First-principles data

According to r2SCAN ΔSCF on r2SCAN+rVV10 geometries, a Ti atom (in I3Ti; bonded to 3 I, and to 2 O of the surface) of the adsorbed product of the step O-H* + TiI4 → O-TiI3* + HI on (001)-oriented anatase TiO2 after surface hydroxylation (4.7 × 10¹⁴ terminal OH groups/cm²) (0.78 nm⁻² coverage) (remark: not checked against measurements; the real surface's full reconstruction is left out; the product may have lower forms; less sure for a transition metal in a compound) has a core-level Ti 2p3/2 binding-energy shift (relative to Ti bonded to 4 I in gaseous titanium tetraiodide) of -0.79 eV, an initial-state part of the Ti 2p3/2 shift (relative to Ti bonded to 4 I in gaseous titanium tetraiodide) of 0.01 eV and a final-state (screening) part of the Ti 2p3/2 shift (relative to Ti bonded to 4 I in gaseous titanium tetraiodide) of -0.80 eV.